Calculated properties

formula; case; method; remark; change in the ferromagnetic slab's spin moment on coating [μB per molecule]
(111) face of bare nickel; ordered monolayer of the thiol C8H18S (R-SH → RS* + ½ H2, R = octyl), areal density 5.5 nm⁻², 2-molecule supercell; BEEF-vdW on rev-vdW-DF2 geometries; "not checked against measurements; uncertain by about 0.2 μB"; -0.3
bare Co(0001); ordered monolayer of the alkyne C12H5F17 (R-C≡CH → RCC* + ½ H2, R = 1H,1H,2H,2H-perfluorodecyl), 2.72 molecules per nm², 1 per cell; r2SCAN+rVV10 on rev-vdW-DF2 geometries; "not checked against measurements; uncertain by about 0.2 μB"; -0.6